tetragonal BaMnAsF [P4/nmm] | r2SCAN+SOC | orbital magnetic moment of manganese with spins along c 0.017 μB | orbital contribution to the Mn magnetic moment with spins oriented along the a axis 0.013 μB
tetragonal NiRh2Pt9 [P4/mmm] | r2SCAN+SOC | orbital magnetic moment of nickel with spins along c 0.020 μB | orbital magnetic moment of rhodium with spins along c 0.041 μB | orbital contribution to the Ni magnetic moment with spins oriented along the a axis -0.007 μB | orbital contribution to the Rh magnetic moment with spins oriented along the a axis 0.039 μB